Computed values

When Au6NbTa2 [R-3m] is calculated with RPA@r2SCAN, the E_form is -0.08 eV per atom.
We ran HSE06 on VTiC [P4/nmm] and found that its E_form is -0.69 eV per atom.
We ran HSE06 on Cu4RhFe [Amm2] and found that its E_form is 0.01 eV per atom.
We ran PET-OMAD-S (machine-learned potential) on Au2Nb [P6/mmm] and found that its E_form is -0.20 eV per atom.
We ran PBEsol on Al4Co5MnFe2 [I4/mmm] and found that its E_form is -0.32 eV per atom.
When PbB2ZrS6 [R-3] is calculated with r²SCAN, the E_form is -0.86 eV per atom.
We ran r²SCAN on GaB4As4Sb [I-4] and found that its E_form is -0.01 eV per atom.
When CdZn2Pd6V3 [Cmmm] is calculated with SevenNet-0 (machine-learned potential), the E_form is -0.31 eV per atom.
We ran rSCAN on ZnNbHf2 [P4/mmm] and found that its E_form is -0.09 eV per atom.
We ran PBEsol+D3 on Rb3ClI2 [P-3m1] and found that its E_form is -2.03 eV per atom.
When CuAuZr2 [Pmm2] is calculated with r²SCAN, the E_form is -0.30 eV per atom.
When RuWVTa [P4mm] is calculated with MACE-MPA-0 (machine-learned potential), the E_form is -0.24 eV per atom.